Calculated properties

compound & space group & method & alloy formation enthalpy from the I-42m parent compounds Ga4NAs3 and Al4NAs3 [meV per atom] \\
\hline
Ga3AlNAs3 & Cm & GFN1-xTB (tight binding) & -30.28 \\